When RbLiBe2H6 (space group C2) is calculated with r²SCAN, the ρ is 1.62 g/cm3 and the energy of cohesion is 2.68 eV atom⁻¹.
We ran r²SCAN on orthorhombic BePtZr (space group Pnma, #62) and found that its bulk elastic modulus is 169 GPa.
We ran r²SCAN on tetragonal Os$_2$P$_6$Ru$_4$Th$_3$ (space group I4/mmm, #139) and found that its shear modulus μ is 65 GPa and its E is 171 GPa.
We ran r2SCAN+rVV10 on orthorhombic AuBiCa$_2$ (space group Amm2, #38) and found that its net magnetization is 0.0 Bohr magnetons per atom.